According to r²SCAN, orthorhombic Ta₃Rh₄In (space group Pmma) has an electrons per atom (filled shells, Ta 5d) of 3.8, a band centre from the Fermi level (filled shells, Ta 5d) of -2.90 eV, an electrons per atom (filled shells, Rh 4d) of 8.3, a band centre from the Fermi level (filled shells, Rh 4d) of -3.21 eV, an electrons per atom (filled shells, In 5s) of 1.1 and a band centre from the Fermi level (filled shells, In 5s) of -7.18 eV.
At the r²SCAN level, monoclinic NiRuP₄ (space group P2/m) shows a colour CIELAB (L*) of 75, a colour CIELAB (a*) of -1, a colour CIELAB (b*) of -2 and a colour CIELAB (C*) of 3.